Simulation summary

r²SCAN run on Hf2ZrSiO8 (space group R3m), on the lattice of Hf2ZrTiO8 finished: mean distance to the closest neighbouring atom = 2.062 angstrom, ⟨d⟩ from the Si site to its 8 NNs = 2.033 angstrom
GGA-PBEsol run on AgLiTaNbO6 (space group R3), on the lattice of NaLiTaNbO6 finished: mean distance to the closest neighbouring atom = 1.979 angstrom, ⟨d⟩ from the Ag site to its 6 NNs = 2.398 angstrom